Calculated properties

## the reaction Nb(Cp)* → Nb* + (Cp)* on Si-terminated NbSi2(10-12)
harmonic transition-state theory on RPBE//rev-vdW-DF2 results
remark: the surface itself rearranges; a much lower path may exist; DFT didn't follow the whole path
lg(k_rev/s⁻¹) at 300 °C, site-normalised, unit coverages: 5.1

## reaction TiCp2* → Ti(cyclo[CCHCHCHCH])(Cp)* + H* on Al-terminated Al3Ti(110)
harmonic transition-state theory on rev-vdW-DF2 results
remark: this method missed its lab check on barriers; the barrier may be too low, as DFT didn't follow the whole path
lg(k_rev/s⁻¹) at 300 °C, site-normalised, unit coverages: 4.3

## reaction SiH4* → SiH3* + H* on Si-terminated tetragonal MoSi2(112) precovered with 4.0 N(CH3)2 per nm², surface cell area 1.24 nm²
harmonic transition-state theory on r²SCAN+rVV10//rev-vdW-DF2 results
remark: the same calculation in rev-vdW-DF2 missed its lab check on clean surfaces' barriers; an adsorbed state may be short-lived; the saddle has no imaginary mode on a rigid slab
lg(k_rev/s⁻¹) at 300 °C, site-normalised, unit coverages: 1.0

## the reaction Ti(N(CH3)2)2Cl2* + Si* → Ti(N(CH3)2)2Cl* + SiCl* on Si-terminated C54-TiSi2(111)
harmonic transition-state theory on optB88-vdW//rev-vdW-DF2 results
remark: the same calculation in rev-vdW-DF2 missed its lab check on barriers; the barrier may be too low, as DFT didn't follow the whole path
lg(k_rev/s⁻¹) at 300 °C, site-normalised, unit coverages: 10.0

## O3(ads) → O2(ads) + O(ads) on Ir(111) at an O precoverage of 5.8 nm⁻², surface cell area 1.03 nm²
harmonic transition-state theory on optB88-vdW//rev-vdW-DF2 results
remark: the same calculation in rev-vdW-DF2 missed its lab check on clean surfaces' barriers; no saddle was found on the path
lg(k_rev/s⁻¹) at 300 °C, site-normalised, unit coverages: -1.2
log10 of the reactive sticking probability at 300 °C, assuming no blocking by the layer: 0.0

## the reaction Ta(CH3)Cl4* → TaCl4* + CH3* on Al-terminated Al3Ta(110)
harmonic transition-state theory on rev-vdW-DF2 results
remark: this method missed its lab check on barriers; the program warned about an electronic state
lg(k_rev/s⁻¹) at 300 °C, site-normalised, unit coverages: 0.1

## reaction TiH(CH3)Cl2* + H* → Ti(CH3)Cl2* + H2* on Al-terminated γ-TiAl(110)
harmonic transition-state theory on r²SCAN+rVV10//rev-vdW-DF2 results
remark: the same calculation in rev-vdW-DF2 missed its lab check on barriers; the energy of spin polarization is rev-vdW-DF2's; the saddle is only one stage's, and another may be higher; DFT didn't follow the whole path; the slab's lower magnetic state isn't used
lg(k_rev/s⁻¹) at 300 °C, site-normalised, unit coverages: 6.7

## bond scission of adsorbed W(CH3)6 that gives W(CH3)5* and CH3* on Si-terminated WSi2(112) with the tetragonal crystal structure
harmonic transition-state theory on RPBE//rev-vdW-DF2 results
lg(k_rev/s⁻¹) at 300 °C, site-normalised, unit coverages: 2.8
base-10 logarithm of the reactive sticking coefficient at 300 °C: -7.7

## loss of one H atom from adsorbed CoH(PF3) to the Co/Si-terminated CoSi(100) surface, leaving Co(PF3)* and H*
harmonic transition-state theory on r²SCAN+rVV10//rev-vdW-DF2 results
remark: the same calculation in rev-vdW-DF2 missed its lab check on barriers; the energy of spin polarization is rev-vdW-DF2's; the slab's lower magnetic state isn't used
lg(k_rev/s⁻¹) at 300 °C, site-normalised, unit coverages: 12.5

## the reaction MoO(CH3)Cl2* + H* → MoOCl2* + CH4* on Mo(110)
harmonic transition-state theory on r²SCAN+rVV10//rev-vdW-DF2 results
remark: the same calculation in rev-vdW-DF2 missed its lab check on barriers; a lower path, on which other bonds change too, may exist; the barrier may be far too high, as the path may not begin at the reactant's lowest pose; further bonds break past the saddle
lg(k_rev/s⁻¹) at 300 °C, site-normalised, unit coverages: 0.2

## surface step NH* + O* → OH* + N* over Si-terminated CoSi2(111)
harmonic transition-state theory on r²SCAN+rVV10//rev-vdW-DF2 results
remark: the same calculation in rev-vdW-DF2 missed its lab check on barriers; the surface itself rearranges
lg(k_rev/s⁻¹) at 300 °C, site-normalised, unit coverages: 7.7

## reaction Ru(tmm)(CO)2* → Ru(tmm)(CO)* + CO* on Al-terminated RuAl(100), tmm: trimethylenemethane
harmonic transition-state theory on rev-vdW-DF2 results
remark: this method missed its lab check on barriers; the barrier may be far too high, as the path may not begin at the reactant's lowest pose
lg(k_rev/s⁻¹) at 300 °C, site-normalised, unit coverages: 8.4

## dissociation step *SiCl3CH3 → *CH3 + *SiCl3 on the (110) facet of W
harmonic transition-state theory on RPBE//rev-vdW-DF2 results
remark: the path may rise further; only an estimate, as no saddle converged; further bonds break past the saddle
lg(k_rev/s⁻¹) at 300 °C, site-normalised, unit coverages: -0.2
base-10 logarithm of the reactive sticking coefficient at 300 °C: -9.1

## the reaction C2H4* → CH2CH* + H* on Al/Ni-terminated NiAl(110)
harmonic transition-state theory on RPBE//rev-vdW-DF2 results
lg(k_rev/s⁻¹) at 300 °C, site-normalised, unit coverages: 7.5
base-10 logarithm of the reactive sticking coefficient at 300 °C: -13.4

## surface reaction Mo(NH2)I3(ads) → Mo(NH2)I2(ads) + I(ads) on the Mo/N-terminated (001) plane of β-Mo2N
harmonic transition-state theory on optB88-vdW//rev-vdW-DF2 results
remark: the same calculation in rev-vdW-DF2 missed its lab check on barriers; the program warned about an electronic state; further bonds break past the saddle
lg(k_rev/s⁻¹) at 300 °C, site-normalised, unit coverages: 6.8

## the reaction Si2H6* + Cl* → SiH3SiH2* + HCl* on Si-terminated TaSi2(10-12)
harmonic transition-state theory on r²SCAN+rVV10//rev-vdW-DF2 results
remark: the same calculation in rev-vdW-DF2 missed its lab check on barriers; a lower path, on which other bonds change too, may exist
lg(k_rev/s⁻¹) at 300 °C, site-normalised, unit coverages: 1.5